First-principles data

Crystal	Case	Theory	Remark	Result
α-cristobalite SiO2(101) with 4.9 F per nm²	etch step (*O)3SiF + HF(g) + H2O(g) → (*O)2SiF2 + *OH + H2O(g) (HF breaking the Si-O back bond, with H2O as the proton's relay), 1.63 nm² cell	transition-state theory on RPBE//r²SCAN+rVV10	r2SCAN+rVV10 missed its lab check on barriers; a lower path may exist	log10 of the rate constant of crossing the barrier in s⁻¹ (from the adsorbed state, 25 °C) -9.0
H-covered Si(110) surface, apart from the reacting sites	reaction NH3(g) → NH2* + H* (dissociative adsorption) at two bonded surface atoms (bare Si and bare Si), 1.25 nm² cell	transition-state theory on HSE06-D3(BJ)//r²SCAN+rVV10	r2SCAN+rVV10 missed its lab check on barriers	log10 of the rate constant of crossing the barrier in s⁻¹ (from the adsorbed state, 1000 °C) 9.1
amorphous HfOF2	ligand transfer F* + Hhfac → hfac* + HF, which hands hfac to a top Hf atom (originally bonded to 6 F), 1.39 nm² cell	transition-state theory on r²SCAN+rVV10	this method missed its lab check on barriers; a higher saddle may lie on the way; one site of one small amorphous model; the barrier may be largely the molecule's release from another site; the products lie above the transition state	log10 of the rate constant of crossing the barrier in s⁻¹ (from the adsorbed state, 150 °C) -3.1; log10 of the rate constant of crossing the barrier in s⁻¹ (from the adsorbed state, 250 °C) -0.1; log10 of the rate constant of crossing the barrier in s⁻¹ (from the adsorbed state, 350 °C) 1.9
Rh(111) with 1.0 Br per nm² on its terrace	etch step *RhBr + *Br → RhBr2(g) (the Rh is an adatom, and takes Br from the terrace), 0.99 nm² cell	transition-state theory on RPBE//r²SCAN+rVV10	not checked against measurements; its electronic state is in doubt; r2SCAN+rVV10's magnetism here may be an artefact; the products lie above the transition state; the saddle may be that of another motion	log10 of the rate constant of crossing the barrier in s⁻¹ (25 °C) 9.3; log10 of the rate constant of crossing the barrier in s⁻¹ (250 °C) 10.7; log10 of the rate constant of crossing the barrier in s⁻¹ (600 °C) 11.4
hydrogen-covered Si(001)-(2×1) surface, apart from the reaction site, with one germanium atom in the nearest equivalent top-layer site that has no bond to the reaction site	reaction Cl* + H* → HCl(g) (recombinative desorption) at neighbouring atoms of two dimers in one row (Si-Cl and Si-H), 2.36 nm² cell	transition-state theory on RPBE//r²SCAN+rVV10	r2SCAN+rVV10 missed its lab check on barriers; a lower path may exist; the saddle may be that of another motion	log10 of the rate constant of crossing the barrier in s⁻¹ (400 °C) -6.6; log10 of the rate constant of crossing the barrier in s⁻¹ (600 °C) -1.7; log10 of the rate constant of crossing the barrier in s⁻¹ (800 °C) 1.4; log10 of the rate constant of crossing the barrier in s⁻¹ (1000 °C) 3.5
Co(0001) with 1.2 I per nm² on its terrace	etch step *CoI + *I → CoI2(g) (the Co is an adatom, and takes I from the terrace), 0.84 nm² cell	transition-state theory on r²SCAN+rVV10	not checked against measurements; the products lie above the transition state	log10 of the rate constant of crossing the barrier in s⁻¹ (25 °C) 11.0; log10 of the rate constant of crossing the barrier in s⁻¹ (250 °C) 11.5; log10 of the rate constant of crossing the barrier in s⁻¹ (600 °C) 11.8
clean InP(110)	reaction Zn(CH3)2(g) → ZnCH3* + CH3* (dissociative adsorption; ZnCH3 goes to the P atom and CH3 to the In atom) at two top atoms that surface each other across a trough (bare In and bare P), 1.47 nm² cell	transition-state theory on HSE06-D3(BJ)//r²SCAN+rVV10	r2SCAN+rVV10 missed its lab check on barriers	log10 of the rate constant of crossing the barrier in s⁻¹ (from the adsorbed state, 400 °C) 11.6; log10 of the rate constant of crossing the barrier in s⁻¹ (from the adsorbed state, 550 °C) 11.9; log10 of the rate constant of crossing the barrier in s⁻¹ (from the adsorbed state, 700 °C) 12.1
clean Si(001)-2×1 with one Sn atom just underneath the site	reaction SiH2Cl2(g) → SiHCl2* + H* (dissociative adsorption) at the two atoms of one dimer (bare Si and bare Si), 2.36 nm² cell	transition-state theory on rev-vdW-DF2//r²SCAN+rVV10	r2SCAN+rVV10 missed its lab check on barriers	log10 of the rate constant of crossing the barrier in s⁻¹ (from the adsorbed state, 800 °C) 11.3; log10 of the rate constant of crossing the barrier in s⁻¹ (from the adsorbed state, 1000 °C) 11.4
hydrogen-covered Si(001)-(2×1) surface, apart from the reaction site, with one carbon atom in the nearest equivalent top-layer site that has no bond to the reaction site	reaction Si2H6(g) → SiH3* + SiH3* (dissociative adsorption) at the two atoms of one dimer (bare Si and bare Si), 2.36 nm² cell	transition-state theory on HSE06-D3(BJ)//r²SCAN+rVV10 with a CCSD(T) cluster correction	r2SCAN+rVV10 missed its lab check on barriers	log10 of the rate constant of crossing the barrier in s⁻¹ (from the adsorbed state, 800 °C) 10.1; log10 of the rate constant of crossing the barrier in s⁻¹ (from the adsorbed state, 1000 °C) 10.5
Mo(110) at a terrace loading of 8.0 O/nm²	etch step *MoO2 + *O → MoO3(g) (the Mo is an adatom, and takes O from the terrace), 1.12 nm² cell	transition-state theory on RPBE//r²SCAN+rVV10	not checked against measurements; a higher saddle may lie on the way; the products lie above the transition state; the saddle may be that of another motion	log10 of the rate constant of crossing the barrier in s⁻¹ (25 °C) 1.1; log10 of the rate constant of crossing the barrier in s⁻¹ (250 °C) 6.1; log10 of the rate constant of crossing the barrier in s⁻¹ (600 °C) 8.7
hydroxyl-terminated β-Ga<sub>2</sub>O<sub>3</sub>(010), 5.8 terminal OH and 5.8 bridging OH per nm²	reaction O-H* + ZnCl2 → O-ZnCl* + HCl (first ligand exchange), 1.37 nm² cell	transition-state theory on r²SCAN+rVV10	this method missed its lab check on barriers; a higher saddle may lie on the way; a lower path may exist; the saddle covers only a later part of the step	log10 of the rate constant of crossing the barrier in s⁻¹ (from the start of the path, 100 °C) -0.4; log10 of the rate constant of crossing the barrier in s⁻¹ (from the start of the path, 200 °C) 2.4; log10 of the rate constant of crossing the barrier in s⁻¹ (from the start of the path, 300 °C) 4.3; log10 of the rate constant of crossing the barrier in s⁻¹ (from the start of the path, 400 °C) 5.6
Al(111) with 0.9 Cl per nm² on its terrace	etch step *AlCl + *Cl → AlCl2(g) (the Al is an adatom, and takes Cl from the terrace), 1.10 nm² cell	transition-state theory on rev-vdW-DF2//r²SCAN+rVV10	not checked against measurements; the products lie above the transition state; the saddle may be that of another motion	log10 of the rate constant of crossing the barrier in s⁻¹ (25 °C) 11.8; log10 of the rate constant of crossing the barrier in s⁻¹ (250 °C) 12.1; log10 of the rate constant of crossing the barrier in s⁻¹ (600 °C) 12.2
H-terminated Si(001)-(2×1) apart from the reaction site, with one subsurface Sb atom directly below the reaction site	reaction SiHCl3(g) → SiHCl2* + Cl* (dissociative adsorption) at the two atoms of one dimer (bare Si and bare Si), 2.36 nm² cell	transition-state theory on r²SCAN+rVV10	this method missed its lab check on barriers; a lower path may exist	log10 of the rate constant of crossing the barrier in s⁻¹ (from the adsorbed state, 800 °C) 10.6; log10 of the rate constant of crossing the barrier in s⁻¹ (from the adsorbed state, 1000 °C) 10.9
Ge(001)-(2×1), bare except at the reaction site	reaction H* + H* → H2(g) (recombinative desorption) at neighbouring atoms of two dimers in one row (Ge-H and Sn-H), 2.56 nm² cell	transition-state theory on r²SCAN+rVV10	this method missed its lab check on barriers	log10 of the rate constant of crossing the barrier in s⁻¹ (300 °C) 2.9; log10 of the rate constant of crossing the barrier in s⁻¹ (400 °C) 4.5; log10 of the rate constant of crossing the barrier in s⁻¹ (500 °C) 5.6
H/AlN(0001), with the reaction site excluded from the H coverage	reaction Mg(C5H5)2(g) + NH2* → NH(MgC5H5)* + C5H6(g) (exchange with a surface group; the two bonds swap partners) at a surface Al atom, H on three top atoms in four, a neighbouring Al bears H, 1.00 nm² cell	transition-state theory on ωB97M-V//r²SCAN+rVV10	not checked against measurements; the surface rearranged as it relaxed	log10 of the rate constant of crossing the barrier in s⁻¹ (from an intermediate, 1100 °C) 6.7; log10 of the rate constant of crossing the barrier in s⁻¹ (from an intermediate, 1350 °C) 7.7; log10 of the rate constant of crossing the barrier in s⁻¹ (from an intermediate, 1600 °C) 8.5
hydroxylated monoclinic ZrO2(-111), with 4.5 bridging OH per nm²	reaction O-H* + Hf(NMe2)4 → O-Hf(NMe2)3* + HNMe2 (first ligand exchange), 1.33 nm² cell	transition-state theory on r²SCAN+rVV10	this method missed its lab check on barriers	log10 of the rate constant of crossing the barrier in s⁻¹ (from the adsorbed state, 100 °C) 9.9; log10 of the rate constant of crossing the barrier in s⁻¹ (from the adsorbed state, 200 °C) 10.6; log10 of the rate constant of crossing the barrier in s⁻¹ (from the adsorbed state, 300 °C) 11.0; log10 of the rate constant of crossing the barrier in s⁻¹ (from the adsorbed state, 400 °C) 11.3
otherwise H-passivated GaN(0001) slab with the 2×2 N-adatom structure	reaction SiH3* + H* → SiH4(g) (recombinative desorption) at an adatom and the nearest rest atom (N-SiH3 and Ga-H), 1.05 nm² cell	transition-state theory on r²SCAN+rVV10	this method missed its lab check on barriers; the products lie above the transition state	log10 of the rate constant of crossing the barrier in s⁻¹ (700 °C) -2.9; log10 of the rate constant of crossing the barrier in s⁻¹ (900 °C) -0.2; log10 of the rate constant of crossing the barrier in s⁻¹ (1100 °C) 1.7
a-Si<sub>3</sub>N<sub>4</sub> (NH<sub>2</sub> areal density = 4.3 nm⁻², NH areal density = 4.3 nm⁻²)	etch step (*N)3SiF + HF(g) + NH3(g) → (*N)2SiF2 + *NH + NH3(g) (HF breaking the Si-N back bond, with NH3 as the proton's relay), at the Si that starts bonded to F at 1.61, N at 1.74, N at 1.74 and N at 1.75 Å, whose 1.74 Å bond breaks, 1.16 nm² cell	transition-state theory on HSE06-D3(BJ)//r²SCAN+rVV10	r2SCAN+rVV10 missed its lab check on barriers; a higher saddle may lie on the way; its edge-sharing tetrahedra may be unusually reactive; one patch of a glass that a learned potential made; one site of one small amorphous model; the surface is metastable, as it has a lower form	log10 of the rate constant of crossing the barrier in s⁻¹ (from the adsorbed state, 25 °C) -26.6; log10 of the rate constant of crossing the barrier in s⁻¹ (from the adsorbed state, 250 °C) -10.0; log10 of the rate constant of crossing the barrier in s⁻¹ (from the adsorbed state, 600 °C) -1.2
clean Ru(0001)	reaction Et* → CH2=CH2* + H* (ligand's decomposition on a metal; following C2H6 → Et* + H), 1.01 nm² cell	transition-state theory on rev-vdW-DF2//r²SCAN+rVV10	-	log10 of the rate constant of crossing the barrier in s⁻¹ (100 °C) 11.3; log10 of the rate constant of crossing the barrier in s⁻¹ (200 °C) 11.6; log10 of the rate constant of crossing the barrier in s⁻¹ (300 °C) 11.8; log10 of the rate constant of crossing the barrier in s⁻¹ (400 °C) 12.0
uncovered TiN(100) surface	reaction MoO2Cl2 → MoO2Cl* + Cl* (dissociative adsorption), 1.16 nm² cell	transition-state theory on rev-vdW-DF2//r²SCAN+rVV10	r2SCAN+rVV10 missed its lab check on barriers	log10 of the rate constant of crossing the barrier in s⁻¹ (from the adsorbed state, 100 °C) 0.9; log10 of the rate constant of crossing the barrier in s⁻¹ (from the adsorbed state, 200 °C) 3.4; log10 of the rate constant of crossing the barrier in s⁻¹ (from the adsorbed state, 300 °C) 5.0; log10 of the rate constant of crossing the barrier in s⁻¹ (from the adsorbed state, 400 °C) 6.1
amorphous HfO<sub>2</sub> with an unpassivated surface	etch step *OH + *OH → *O + H2O(g) (H2O forming from OH and a neighbouring OH; once the site has reacted with 2 HBr), 1.19 nm² cell	transition-state theory on HSE06-D3(BJ)//r²SCAN+rVV10	not checked against measurements; one patch of a glass that a learned potential made; the initial surface may have a lower form; the products lie above the transition state	log10 of the rate constant of crossing the barrier in s⁻¹ (25 °C) -7.6; log10 of the rate constant of crossing the barrier in s⁻¹ (250 °C) 1.2; log10 of the rate constant of crossing the barrier in s⁻¹ (600 °C) 5.9
Ge(100)-(2×1) passivated with one Cl per dimer atom (two per dimer)	etch step (*Ge)2GeCl2 → the surface without it + GeCl2(g) (GeCl2 leaving; once the site has reacted with 1 HCl), 1.28 nm² cell	transition-state theory on rev-vdW-DF2//r²SCAN+rVV10	r2SCAN+rVV10 missed its lab check on barriers; a lower path may exist; includes the strain of a crowded layer; the products lie above the transition state	log10 of the rate constant of crossing the barrier in s⁻¹ (25 °C) 2.0; log10 of the rate constant of crossing the barrier in s⁻¹ (250 °C) 7.4; log10 of the rate constant of crossing the barrier in s⁻¹ (600 °C) 10.3
clean AlN (10-10) facet	reaction In (adatom) + Al (top layer) → In (top layer) + Al (adatom) (an adatom's exchange into the top layer), 1.23 nm² cell	transition-state theory on RPBE//r²SCAN+rVV10	not checked against measurements	log10 of the rate constant of crossing the barrier in s⁻¹ (1100 °C) 2.7; log10 of the rate constant of crossing the barrier in s⁻¹ (1350 °C) 4.3; log10 of the rate constant of crossing the barrier in s⁻¹ (1600 °C) 5.4